## Nb₃Se (#223)
r²SCAN results
lowest Γ-point phonon frequency excluding acoustic modes (imaginary reported as negative): 104.5 cm^-1

## MgBi2O6 (P42/mnm), +0.5% biaxial strain in the (001) plane
PBEsol results
lowest Γ-point phonon frequency excluding acoustic modes (imaginary reported as negative): 64.97 cm^-1

## Cu₅Ga (#65), +2% biaxial strain in the (001) plane
PET-OMat-S (machine-learned potential) results
lowest Γ-point phonon frequency excluding acoustic modes (imaginary reported as negative): 114.5 cm^-1

## Pt2SSe (P-4m2), -3% uniaxial strain along [110], other dimensions held
PBEsol results
lowest Γ-point phonon frequency excluding acoustic modes (imaginary reported as negative): 97.01 cm^-1

## ordered Mg₀.₂₅Zn₀.₇₅Se₀.₇₅Te₀.₂₅ (#38), +3% biaxial strain in the (001) plane, other dimensions held
r²SCAN results
lowest Γ-point phonon frequency excluding acoustic modes (imaginary reported as negative): 54.75 cm^-1
mean clamped-ion dielectric constant: 6.223
directionally averaged long-wavelength refractive index: 2.495

## Li2ZnSnTe4 (I-42m)
r²SCAN results
lowest Γ-point phonon frequency excluding acoustic modes (imaginary reported as negative): 50.28 cm^-1
direction-averaged lattice contribution to the thermal conductivity at 300 K: 6.946 W/m-K
lattice thermal conductivity perpendicular to the c axis at 300 K: 8.347 W/m-K
directionally averaged lattice thermal conductivity at 300 K without isotope scattering: 7.196 W/m-K

## MoIr₅ (#65), at 16 GPa
PBEsol results
lowest Γ-point phonon frequency excluding acoustic modes (imaginary reported as negative): 124.6 cm^-1

## ordered Sr₂Zn₀.₅Cd₀.₅Bi₂ (#8)
PBEsol results
lowest Γ-point phonon frequency excluding acoustic modes (imaginary reported as negative): 40.78 cm^-1

## TaTiSi2C4 (P3m1)
HSEsol results
lowest Γ-point phonon frequency excluding acoustic modes (imaginary reported as negative): 79.82 cm^-1

## ordered ZrS₂Br₁.₅Cl₀.₅ (#1)
HSE06+D3(BJ) results
lowest Γ-point phonon frequency excluding acoustic modes (imaginary reported as negative): 72.41 cm^-1

## ordered Y₂In₀.₅Al₀.₅ (#187)
PBEsol results
lowest Γ-point phonon frequency excluding acoustic modes (imaginary reported as negative): 68.03 cm^-1

## NaHS (P21/m)
AM05 results
lowest Γ-point phonon frequency excluding acoustic modes (imaginary reported as negative): 83.86 cm^-1